When K$_4$SeS$_4$ [P$\bar{4}$3m] is calculated with MACE-MPA-0 (machine-learned potential), the Poisson's ratio (Hill average) is 0.313, the longitudinal speed of sound in a polycrystal is 3.556 km/s, the transverse speed of sound in a polycrystal is 1.854 km/s and the elastic Debye temperature is 194.9 K.